First-principles data

Task: estimate the r²SCAN0 result for rhombohedral scandium yttrium nitride (ScYN2) (R3m).
Answer: calculated minimum direct band gap 4.390 eV

Task: estimate the PBEsol+D3(BJ) result for rhombohedral AlBAs2 (R3m).
Answer: calculated minimum direct band gap 0.627 eV